First-principles data

formula, symmetry, functional, remark, result
Ta5W4Al, P4/mmm, EAM (force field), -, Voigt–Reuss–Hill shear modulus 83.27 GPa; modulus of elasticity (Hill average) 219.7 GPa; elastic stiffness coefficient c11 293.1 GPa; elastic stiffness coefficient c12 159.2 GPa; elastic stiffness coefficient c13 161.2 GPa; elastic stiffness coefficient c33 272.7 GPa
TaPtAl, F-43m, HSE, -, Voigt–Reuss–Hill shear modulus 92.60 GPa; modulus of elasticity (Hill average) 239.6 GPa; elastic stiffness coefficient c11 287.8 GPa; elastic stiffness coefficient c12 146.2 GPa; elastic stiffness coefficient c44 110.8 GPa; Poisson's ratio (Hill) 0.293
Sn3S2Se4, C2/m, SevenNet-0+D3(BJ) (machine-learned potential), -, Voigt–Reuss–Hill shear modulus 15.06 GPa; modulus of elasticity (Hill average) 39.41 GPa; Poisson's ratio (Hill) 0.308
TiWCr2N2, P4mm, PET-OMat-S (machine-learned potential), -, Voigt–Reuss–Hill shear modulus 150.4 GPa; modulus of elasticity (Hill average) 384.8 GPa; elastic stiffness coefficient c11 477.6 GPa; elastic stiffness coefficient c12 261.6 GPa; elastic stiffness coefficient c13 156.1 GPa; elastic stiffness coefficient c33 512.2 GPa
Ba2CaPbSe4, P2/m, GGA-PBEsol, -, Voigt–Reuss–Hill shear modulus 25.00 GPa; modulus of elasticity (Hill average) 63.47 GPa; Poisson's ratio (Hill) 0.269; polycrystalline longitudinal elastic wave velocity vl 3.752 km/s; transverse elastic wave velocity in the polycrystal 2.108 km/s; ΘD (elastic) 222.5 K
HfNi4, I4/m, SevenNet-l3i5 (machine-learned potential), -, Voigt–Reuss–Hill shear modulus 52.77 GPa; modulus of elasticity (Hill average) 144.6 GPa; elastic stiffness coefficient c11 246.8 GPa; elastic stiffness coefficient c12 148.9 GPa; elastic stiffness coefficient c13 163.7 GPa; elastic stiffness coefficient c33 221.0 GPa
GeC3, P-4m2, GGA-PBEsol, -, Voigt–Reuss–Hill shear modulus 230.5 GPa; modulus of elasticity (Hill average) 539.1 GPa; Poisson's ratio (Hill) 0.169; polycrystalline longitudinal elastic wave velocity vl 10.49 km/s; transverse elastic wave velocity in the polycrystal 6.616 km/s; ΘD (elastic) 1059 K
Nb2Rh3Zn, P4/mmm, SevenNet-l3i5 (machine-learned potential), -, Voigt–Reuss–Hill shear modulus 46.21 GPa; modulus of elasticity (Hill average) 127.8 GPa; elastic stiffness coefficient c11 229.7 GPa; elastic stiffness coefficient c12 133.2 GPa; elastic stiffness coefficient c13 170.8 GPa; elastic stiffness coefficient c33 253.5 GPa
RbNbI6, R-3, PET-OMAD-S (machine-learned potential), -, Voigt–Reuss–Hill shear modulus 3.55 GPa; modulus of elasticity (Hill average) 9.54 GPa; elastic stiffness coefficient c11 13.32 GPa; elastic stiffness coefficient c12 6.40 GPa; elastic stiffness coefficient c13 8.54 GPa; elastic stiffness coefficient c33 22.72 GPa
Pd3Ag4, Immm, PET-MAD-S 1.6 (machine-learned potential), -, Voigt–Reuss–Hill shear modulus 40.01 GPa; modulus of elasticity (Hill average) 107.6 GPa; Poisson's ratio (Hill) 0.345; polycrystalline longitudinal elastic wave velocity vl 3.925 km/s; transverse elastic wave velocity in the polycrystal 1.911 km/s; ΘD (elastic) 252.3 K
Hf4MoGe3, I4/mcm, PET-OMAD-S (machine-learned potential), -, Voigt–Reuss–Hill shear modulus 60.38 GPa; modulus of elasticity (Hill average) 159.0 GPa; elastic stiffness coefficient c11 262.5 GPa; elastic stiffness coefficient c12 114.6 GPa; elastic stiffness coefficient c13 76.71 GPa; elastic stiffness coefficient c33 244.1 GPa
Zn7S3Te2Se2, Imm2, MACE-MPA-0 (machine-learned potential), -, Voigt–Reuss–Hill shear modulus 24.58 GPa; modulus of elasticity (Hill average) 63.63 GPa; Γ-point frequency of the computational cell's topmost phonon branch 290.5 1/cm; mixing energy relative to Zn7S3Te4 and Zn7S3Se4 in the Imm2 structure 7.856 meV/atom; Poisson's ratio (Hill) 0.294; polycrystalline longitudinal elastic wave velocity vl 4.176 km/s
Ni3ZnAl2, P4/mmm, MACE-MPA-0 (machine-learned potential), -, Voigt–Reuss–Hill shear modulus 56.71 GPa; modulus of elasticity (Hill average) 151.7 GPa; elastic stiffness coefficient c11 183.7 GPa; elastic stiffness coefficient c12 141.8 GPa; elastic stiffness coefficient c13 142.3 GPa; elastic stiffness coefficient c33 179.3 GPa
Be2MgZn5S8, Amm2, MACE-MPA-0 (machine-learned potential), -, Voigt–Reuss–Hill shear modulus 35.14 GPa; modulus of elasticity (Hill average) 91.01 GPa; Γ-point frequency of the computational cell's topmost phonon branch 489.4 1/cm; mixing energy relative to BeZn3S4 and BeMg3S4 in the I-42m structure 1.445 meV/atom; Poisson's ratio (Hill) 0.295; polycrystalline longitudinal elastic wave velocity vl 5.931 km/s
Pd8BiP3, Cm, PET-MAD-S 1.6 (machine-learned potential), -, Voigt–Reuss–Hill shear modulus 19.45 GPa; modulus of elasticity (Hill average) 55.07 GPa; Γ-point frequency of the computational cell's topmost phonon branch 360.1 1/cm; Poisson's ratio (Hill) 0.416; polycrystalline longitudinal elastic wave velocity vl 3.684 km/s; transverse elastic wave velocity in the polycrystal 1.400 km/s
Sc2Hf2PdPt11, I4/mmm, MACE-MPA-0 (machine-learned potential), -, Voigt–Reuss–Hill shear modulus 97.65 GPa; modulus of elasticity (Hill average) 255.3 GPa; Γ-point frequency of the computational cell's topmost phonon branch 237.6 1/cm; mixing energy relative to ScHfPt6 and ScHfPd6 in the P4/mmm structure -4.298 meV/atom; Poisson's ratio (Hill) 0.307; polycrystalline longitudinal elastic wave velocity vl 4.520 km/s
MgCuP, P63mc, PET-MAD-S 1.6+D3(BJ) (machine-learned potential), -, Voigt–Reuss–Hill shear modulus 44.41 GPa; modulus of elasticity (Hill average) 115.7 GPa; elastic stiffness coefficient c11 172.8 GPa; elastic stiffness coefficient c12 110.0 GPa; elastic stiffness coefficient c13 43.14 GPa; elastic stiffness coefficient c33 155.6 GPa
K3Ag3As2, R-3m, HSE, -, Voigt–Reuss–Hill shear modulus 10.30 GPa; modulus of elasticity (Hill average) 26.98 GPa; elastic stiffness coefficient c11 40.05 GPa; elastic stiffness coefficient c12 11.33 GPa; elastic stiffness coefficient c13 16.29 GPa; elastic stiffness coefficient c33 46.58 GPa
Co6ZnCd2Si3, Cmmm, SevenNet-0 (machine-learned potential), -, Voigt–Reuss–Hill shear modulus 57.98 GPa; modulus of elasticity (Hill average) 158.1 GPa; Γ-point frequency of the computational cell's topmost phonon branch 399.6 1/cm; mixing energy relative to Co2ZnSi and Co2CdSi in the P4/mmm structure 14.48 meV/atom; Poisson's ratio (Hill) 0.364; polycrystalline longitudinal elastic wave velocity vl 5.806 km/s
CaSnZnCdO4, Pm, MACE-MPA-0 (machine-learned potential), doubtful: the cell is unstable against strain in DFT, Voigt–Reuss–Hill shear modulus 14.29 GPa; modulus of elasticity (Hill average) 40.03 GPa; Poisson's ratio (Hill) 0.401; polycrystalline longitudinal elastic wave velocity vl 4.155 km/s; transverse elastic wave velocity in the polycrystal 1.691 km/s; ΘD (elastic) 223.3 K
Co3Cu3Ni2, P2/m, SevenNet-l3i5 (machine-learned potential), -, Voigt–Reuss–Hill shear modulus 72.86 GPa; modulus of elasticity (Hill average) 194.1 GPa; Γ-point frequency of the computational cell's topmost phonon branch 285.1 1/cm; mixing energy relative to Co3Ni5 and Co3Cu5 in the P2/m structure 6.800 meV/atom; Poisson's ratio (Hill) 0.332; polycrystalline longitudinal elastic wave velocity vl 5.663 km/s
RbTeS2, P1, HSE, -, Voigt–Reuss–Hill shear modulus 5.11 GPa; modulus of elasticity (Hill average) 13.43 GPa; Γ-point frequency of the computational cell's topmost phonon branch 495.5 1/cm; Poisson's ratio (Hill) 0.315; polycrystalline longitudinal elastic wave velocity vl 2.401 km/s; transverse elastic wave velocity in the polycrystal 1.249 km/s
MnFe2PtNi4, Amm2, MACE-MPA-0 (machine-learned potential), -, Voigt–Reuss–Hill shear modulus 83.52 GPa; modulus of elasticity (Hill average) 216.9 GPa; Γ-point frequency of the computational cell's topmost phonon branch 251.6 1/cm; mixing energy relative to Mn3PtNi4 and Fe3PtNi4 in the Cmmm structure 7.096 meV/atom; Poisson's ratio (Hill) 0.298; polycrystalline longitudinal elastic wave velocity vl 5.331 km/s
Cu3Al2GaTe6, P31m, PET-OMat-S (machine-learned potential), -, Voigt–Reuss–Hill shear modulus 18.37 GPa; modulus of elasticity (Hill average) 48.62 GPa; Γ-point frequency of the computational cell's topmost phonon branch 331.1 1/cm; mixing energy relative to CuGaTe2 and CuAlTe2 in the P3m1 structure -2.272 meV/atom; Poisson's ratio (Hill) 0.323; polycrystalline longitudinal elastic wave velocity vl 3.650 km/s